Computed values

HSE06 hybrid DFT gives interstitial H near the interface of HfO2 on Ge(001) (1.2 Å into the Ge from interface 2, the lower (001) face of Ge against HfO2, bonded to 1 O at charge +1, bonded to 1 O at charge -1) (remark: one site in one model; this method missed its lab check) an a_iso (73Ge, atom with the most spin, q = 0) of -274.3 MHz.